We ran DFT-r2SCAN on a Ga atom (neighbours O at 1.83, 1.85 and 1.95 Å; nearest metal Ga at 3.02 Å; 1.55 Å from the defect) with the most spin in its sphere at an O vacancy (charge +1; the missing O was bonded to 3 Ga and 1 Zn; nearest metals Ga at 1.6 Å, Zn at 2.2 Å, Ga at 2.5 Å, Ga at 2.5 Å and Ga at 3.2 Å) in amorphous Ga-Zn oxide (Ga:Zn = 5:1) (remark: not checked against measurements; a learned potential made the glass; this method's Ga and In couplings were 30 to 70% too small in two measured radicals; the isotropic part lacks core polarization; this form is never the stable one in HSE06) and found that its ⁶⁹Ga Fermi-contact hyperfine constant is 3383 MHz, its principal ⁶⁹Ga hyperfine coupling constant of smallest magnitude is 3305 MHz, its ⁶⁹Ga hyperfine tensor eigenvalue of second-largest magnitude is 3306 MHz and its largest-magnitude ⁶⁹Ga A-tensor principal component is 3538 MHz.